{"compound": "TiAl7 intermetallic", "space_group": "C2/m, No. 12", "method": "DFT (PBEsol)", "density of states N(E) averaged over approximately EF ± 0.4 eV [states/eV per atom]": 0.506}
{"compound": "TiNi intermetallic", "space_group": "Cmcm, No. 63", "method": "mBEEF", "density of states N(E) averaged over approximately EF ± 0.4 eV [states/eV per atom]": 0.818}
{"compound": "lanthanum platinum palladium phosphide La2PtPdP2", "space_group": "P-6m2, No. 187", "system": "neutral vacant P site (Va_P) (next to 3 Pt), 24-site supercell", "method": "DFT (r2SCAN)", "density of states N(E) averaged over approximately EF ± 0.4 eV [states/eV per atom]": 0.379}
{"compound": "Pd9AuSn2 intermetallic", "space_group": "P4/mmm, No. 123", "method": "HSE12s", "density of states N(E) averaged over approximately EF ± 0.4 eV [states/eV per atom]": 0.479}
{"compound": "YNi3AlB", "space_group": "P6/mmm", "system": "neutral Ni-on-B antisite, 36-atom cell", "method": "r²SCAN+rVV10", "density of states N(E) averaged over approximately EF ± 0.4 eV [states/eV per atom]": 0.524}
{"compound": "molybdenum carbide Mo2C", "space_group": "P-31m, No. 162", "system": "substitutional B on the C site (B_C) (site 1 of 2), substitution level 1/9", "method": "HISS", "density of states N(E) averaged over approximately EF ± 0.4 eV [states/eV per atom]": 0.450}
{"compound": "hafnium tungsten titanium oxide Hf2WTiO8", "space_group": "C2, No. 5", "method": "rMS-RPBEl", "density of states N(E) averaged over approximately EF ± 0.4 eV [states/eV per atom]": 0.506, "maximum site-projected spin moment [μ_B]": 0.001}
{"compound": "MnGa intermetallic", "space_group": "R-3m, No. 166", "system": "substitutional Ge on the Ga site (Ge_Ga) (site 1 of 3), substitution level 1/13", "method": "DFT (r2SCAN)", "density of states N(E) averaged over approximately EF ± 0.4 eV [states/eV per atom]": 0.541, "spin polarization around the Fermi energy [%]": -29.34, "net spin magnetic moment per cell [μ_B]": 36.12, "maximum site-projected spin moment [μ_B]": 3.280}
{"compound": "scandium indium oxide Sc4In2O", "space_group": "I4/mmm, No. 139", "system": "neutral In-on-Sc antisite defect (In_Sc) (10-fold site), 35-site supercell", "method": "DFT (PBEsol)", "density of states N(E) averaged over approximately EF ± 0.4 eV [states/eV per atom]": 0.566}
{"compound": "Ti5TaSb2", "space_group": "P-4m2", "method": "r²SCAN+SOC", "density of states N(E) averaged over approximately EF ± 0.4 eV [states/eV per atom]": 1.295}
{"compound": "TaMn2S6", "system": "Se substituting for S (next to 2 Mn and 1 Ta) in a sheet, 1 in 18", "method": "BEEF-vdW", "density of states N(E) averaged over approximately EF ± 0.4 eV [states/eV per atom]": 0.372, "spin polarization around the Fermi energy [%]": -54.81, "net spin magnetic moment per cell [μ_B]": 15.24, "maximum site-projected spin moment [μ_B]": 2.642}
{"compound": "V2CS2", "space_group": "P-3m1", "system": "neutral S-on-C antisite, 35-atom cell", "method": "r²SCAN+D3(BJ)", "density of states N(E) averaged over approximately EF ± 0.4 eV [states/eV per atom]": 0.435}